First-principles data

slab model of the orthorhombic Pca21 HfO2 (011) surface (free-standing, 8 cation layers), clean slab at +3% equibiaxial strain, polar axis along [001], surfaces named for the initial (as-cut) polarization direction by PBEsol on r²SCAN+rVV10 geometries (remark: not checked against measurements) -> bulk energy difference ΔE (equally strained parent crystal minus unstrained monoclinic P21/c) 124.7 meV per cation
a free-standing (111) film of 5 cation layers cut from polar orthorhombic (Pca21) Hf0.5Zr0.5O2, polar axis c, Hf and Zr in alternate planes, at +3% biaxial strain, bare by LDA on r²SCAN+rVV10 geometries (remark: not checked against measurements) -> bulk energy difference ΔE (equally strained parent crystal minus unstrained monoclinic P21/c) 138.3 meV per cation, vacuum level offset ΔE_vac (positive polar face minus negative polar face) -0.47 eV